* clean (110)-oriented GaAs surface, Cl atom (bonded to Cl, and to Ga of the surface) of intact adsorbed Cl2, adsorbed at a surface density of 0.74 × 10¹⁴ per cm²: r2SCAN on r2SCAN+rVV10 geometries (remark: at best metastable, as a reacted form is lower; less sure, as electrons probably drifted into a level that the hole pulls down) Bader charge of Cl (with the core hole, counting its charge) 0.09 e, adsorbate's gain of Bader electrons with the core hole (which overstates the charge transfer) 0.66
* hydroxylated α-Al2O3(0001), with 15.3 bridging OH per nm², reaction O-H* + YCp3 → O-Y(C5H5)2* + CpH (first ligand exchange), 1.37 nm² cell: r2SCAN+rVV10 (remark: this method missed its lab check on barriers) activation barrier (from the adsorbed state) 1.04 eV, transition-state energy (relative to the separated reactants) 0.01 eV, reverse barrier (from the adsorbed products) 1.06 eV, overall barrier (largest rise from any state to a later one, desorption included) 1.04 eV
* F/SiO₂(0001) (α-quartz, F coverage 9.7 nm⁻²), etch step (*O)2SiF2 + HF(g) + H2O(g) → (*O)SiF3 + *OH + H2O(g) (HF breaking the Si-O back bond, with H2O as the proton's relay), cell area 1.44 nm²: HSE06-D3(BJ)//r2SCAN+rVV10 with a ωB97M-V cluster correction (remark: not checked against measurements; a state may be no true minimum) reaction energy (from the separated reactants to the separated products) 0.05 eV
* fluorinated bixbyite In₂O₃(111), F areal density 3.4 × 10¹⁴ cm⁻², ligand transfer F* + Zn(CH3)2 → CH3* + ZnF(CH3), which hands CH3 to a top In atom (originally bonded to 3 O and 3 F), 1.78 nm² supercell: transition-state theory on rev-vdW-DF2//r2SCAN+rVV10 (remark: r2SCAN+rVV10 missed its lab check on barriers; a higher saddle may lie on the way; the barrier may be largely the molecule's release from another site; the products lie above the transition state; the reagent may bind far more strongly at the surface's O) log10 of the rate constant of crossing the barrier in s⁻¹ (from the adsorbed state, 150 °C) 0.7, log10 of the rate constant of crossing the barrier in s⁻¹ (from the adsorbed state, 250 °C) 3.0, log10 of the rate constant of crossing the barrier in s⁻¹ (from the adsorbed state, 350 °C) 4.5
* dissociative electron attachment to gas-phase BCl₂(NC₄H₈) forming NC₄H₈⁻ and BCl₂, ligand: pyrrolidino: CCSD(T)//ωB97X-D3(BJ) (remark: not checked against measurements) thermochemical threshold energy at 0 K 4.82 eV
* amorphous indium zinc oxide with an atomic In:Zn ratio of 5:1, O atom (bonded to 2 In and 1 Zn; 2.68 Å from the defect) at interstitial H (charge -1; as H on metal; nearest metals Zn at 1.7 Å, In at 2.0 Å, Zn at 2.5 Å, Zn at 3.2 Å and In at 3.3 Å): LAK on r2SCAN geometries (remark: such values missed their lab check; a learned potential made the glass; usually not the lowest form at this charge) quadrupole coupling C_Q of ¹⁷O 5.46 MHz
* A-La₂O₃, La-site Al neighboring La-site Si (Al(La)–Si(La)), charge -1, C1 symmetry, local vibrational mode: the 3rd highest of 7, mainly a stretch of O-Si: PBEsol at r2SCAN's lattice (remark: its lab check passed, but had no case like this; the structure may be metastable in r2SCAN) harmonic wavenumber 647 cm-1
* amorphous oxide with a metal composition of In:Ga:Zn = 1:2:1, In atom (neighbours O at 2.09, 2.10, 2.11, 2.20 and 2.26 Å; nearest metal In at 3.24 Å; 5.76 Å from the defect) at an O vacancy holding one H (charge 0; as H on metal; the missing O was bonded to 2 Ga and 1 Zn; nearest metals Ga at 1.7 Å, Ga at 1.9 Å, Zn at 2.6 Å, Ga at 3.0 Å and Ga at 3.2 Å): HSE06 on r2SCAN geometries (remark: not checked against measurements; a learned potential made the glass; it may ionize in a larger cell; this method's Ga and In couplings were 30 to 70% too small in two measured radicals; the isotropic part lacks core polarization; this form is never the stable one in HSE06) isotropic ¹¹⁵In hyperfine coupling 160 MHz, principal ¹¹⁵In hyperfine value (smallest in size) 157 MHz, principal ¹¹⁵In hyperfine value (middle in size) 157 MHz, principal ¹¹⁵In hyperfine value (largest in size) 166 MHz
* 4H-SiC, Si-site Be neighboring Si-site Be (Be(Si)–Be(Si)), 4H polytype, charge -1, spin 1/2, on the hexagonal site of Si and the hexagonal site of Si, about C1 symmetry, nucleus: C with 3 Si at 1.86 to 1.87 Å, with the most spin: r2SCAN on HSE06 geometries (remark: in a test radical the isotropic part was over 25% off the all-electron value) isotropic ¹³C hyperfine coupling a 86.6 MHz, axial ¹³C hyperfine coupling b (A∥ = a + 2b) 45.9 MHz
* aqueous-phase hydrolysis of the Ge-Si linkage by water in the GeH₂F-SiH₃ cluster representing SiGe, associative mechanism in pure water, 3 extra explicit H2O, alternative to the lowest-energy path found: DLPNO-CCSD(T)/CBS//B3LYP-D4 plus ωB97M-V/SMD solvation (remark: this method missed its lab check; rough, as a constrained structure stands in for a saddle; ωB97M-V's barriers for Ge and SiGe are far above those from measured etch rates) Gibbs energy barrier at 25 °C (largest rise from the reactants or any minimum reached first) 183.8 kJ/mol
* silver atom replacing aluminum at the Σ3 [11̄0](111) symmetric tilt grain boundary in RuAl of CsCl type, Γ = 1/0.62 atoms/nm²: r2SCAN (remark: not checked against measurements) segregation energy from a substitutional site in bulk RuAl (negative if bound) (most stable site) -1.33 eV
* amorphous oxide with a metal composition of In:Ga:Zn = 5:1:3, O atom (bonded to 2 In and 1 Zn; 3.06 Å from the defect) at an O vacancy with one H 2.5 Å away (charge -1; as H on metal; the missing O was bonded to 3 In and 1 Zn; the metals nearest to the vacant site are In at 1.6 Å, In at 1.8 Å, Zn at 2.7 Å, In at 2.7 Å and In at 3.3 Å): HSE06 on r2SCAN geometries (remark: such values missed their lab check; a learned potential made the glass; metals trap two of the electrons, and in HSE06 such forms are almost never as stable as charge +1) quadrupole coupling C_Q of ¹⁷O 4.72 MHz
* m-HfO₂, Hf-site Sr neighboring Cu in an interstitial position (Sr(Hf)–Cuᵢ), charge -1, atom: Sr with 7 O at 2.27 to 2.47 Å, part of the defect: PBEsol ΔSCF on r2SCAN geometries (remark: such values missed their lab check, which had only other elements) core-level Sr 3d binding-energy shift (relative to Sr on Hf's site at charge -2) 0.34 eV
* β-Ga₂O₃ (C2/m, #12), Ga-site Al neighboring Ga-site Ti (Al(Ga)–Ti(Ga)), charge 0, spin 1/2, on the Ga site with 6 O at a mean 2.00 Å and the Ga site with 6 O at a mean 2.00 Å, about C1 symmetry, nucleus: Ga with 4 O at 1.83 to 1.87 Å, 3.44 Å from the atom with the most spin: r2SCAN on HSE06 geometries quadrupole coupling eQVzz/h of ⁶⁹Ga 15.0 MHz, net spin on the atom (in its Voronoi cell) 0.001 electrons
* polar Pca2₁ phase of Hf₀.₅Zr₀.₅O₂ with 3.12 cat.% Y and F on 1.56% of anion sites, cell and ions relaxed to zero stress, single Zr₁₆Hf₁₅YO₆₃F SQS cell, single-domain state, 1 along the long axis, 3 along P measured from the fluorite phase: LDA (remark: not checked against measurements) elastic constant C11 410 GPa, elastic constant C22 401 GPa, elastic constant C33 384 GPa, elastic constant C23 137 GPa, elastic constant C13 131 GPa, elastic constant C12 168 GPa
* wurtzite GaN (P63mc), F on N's site next to a vacancy of Ga, in its lowest form at each charge: HSE06 (remark: not checked against measurements) transition level above valence band (0/-1) 1.56 eV, pressure coefficient of the transition level's height above the valence band (0/-1) -1 meV/GPa, pressure coefficient of the transition level's depth below the conduction band (0/-1) 39 meV/GPa
* SiHCl₃(ads) → SiHCl₂(ads) + Cl(ads) on NbSi₂(101̄2) (Si termination, Si precoverage 13.7 nm⁻²), supercell area of 1.53 nm²: harmonic transition-state theory on RPBE//rev-vdW-DF2 (remark: the layer has a lower arrangement that the search missed) log10 of the reaction probability per collision from the gas (300 °C) -16.2
* amorphous gallium zinc oxide with an atomic Ga:Zn ratio of 1:1, Zn atom (bonded to 4 O; 2.92 Å from the defect) at interstitial H (charge -1; as H on metal; nearest metals Ga at 1.5 Å, Zn at 2.1 Å, Ga at 2.7 Å, Zn at 2.9 Å and Ga at 3.1 Å): HSE06 on r2SCAN geometries (remark: such values missed their lab check; a learned potential made the glass; usually not the lowest form at this charge) quadrupole coupling C_Q of ⁶⁷Zn 20.8 MHz
* gaseous ScCp2(SiH3)⁻, doublet, anion of: bis(cyclopentadienyl)(silyl)scandium: ωB97X-D3(BJ) zero-point energy 5.172 eV
* Ti substituting for Mo at the coincidence interface of tetragonal MoSi2(110) with bcc Ta(110), one solute atom per 1.06 nm², matched at 3:7 surface cells, rotated by 24.7°, Ta strained by 1.4% and -3.1%: RPBE (remark: the same calculation in r2SCAN missed its lab check; an idealized interface, with no sites tried inside the Ta; the conductor would break within itself first) Rice-Wang change in the work of separation per solute atom (negative if embrittling) (solute on the Ta fracture surface) 1.88 eV
* gaseous SbF, name: antimony monofluoride: binary-encounter-Bethe (BEB) theory on G0W0 levels//ωB97X-D3(BJ) (remark: this method missed its lab check) peak total electron-impact ionization cross section 5.62 Å²
* diamond (C), substitutional Be impurity neighboring H in an interstitial position (Be(C)–Hᵢ), charge 0, Cs symmetry, atom: the defect's Be, with 1 H and 4 C as neighbours: r2SCAN (remark: may depend on the cell's size and k-points) single-atom (Einstein) wavenumber (stiffest axis, with all other atoms held) 1088 cm-1, single-atom (Einstein) wavenumber (middle axis, with all other atoms held) 961 cm-1, single-atom (Einstein) wavenumber (softest axis, with all other atoms held) 527 cm-1
* H₃O⁺-mediated Si–O bond hydrolysis in Si(OH)F₂–OSiH₃ (SiO₂ cluster model) in aqueous solution, 4 added explicit waters, c(etchant) = 1 mol/L, along the associative path: ωB97M-V/SMD//B3LYP-D4 (remark: this method missed its lab check; probably too high, as the hydronium must stay beside the bond) gas-phase electronic part of the Gibbs energy barrier at 25 °C 32.1 kJ/mol, continuum solvation part of the Gibbs energy barrier at 25 °C -37.8 kJ/mol, zero-point part of the Gibbs energy barrier at 25 °C 11.0 kJ/mol, thermal enthalpy part of the Gibbs energy barrier at 25 °C -3.7 kJ/mol, entropic (-TΔS) part of the Gibbs energy barrier at 25 °C 59.9 kJ/mol
* Sn-doped polar orthorhombic HfO₂ (Pca2₁) with Sn on 6.25% of cation sites, in-plane lattice fixed to the polar phase's (001) plane at +2% biaxial strain, most stable orientation of this phase, one Hf₃₀Sn₂O₆₄ special quasirandom structure: r2SCAN+rVV10 mean Bader charge of Sn 2.58 e, mean Bader charge of Hf 2.73 e, mean Bader charge of O -1.36 e